{"formula": "CaAlTaO5", "sg": "C2/c", "xc": "r²SCAN, of the electrons alone, at long wavelengths", "refractive index": 1.914, "birefringence": 0.065}
{"formula": "trigonal BaAg2S2", "sg": "P-3m1, #164", "xc": "r²SCAN, of the electrons alone, at long wavelengths", "refractive index": 2.535, "birefringence": 0.025}
{"formula": "CuSCN", "sg": "P63mc", "xc": "r²SCAN, of the electrons alone, at long wavelengths", "refractive index": 2.142, "birefringence": 0.563}
{"formula": "monoclinic Cs2Pb2Si4O11", "sg": "C2/m, #12", "xc": "r²SCAN, of the electrons alone, at long wavelengths", "refractive index": 1.683, "birefringence": 0.052}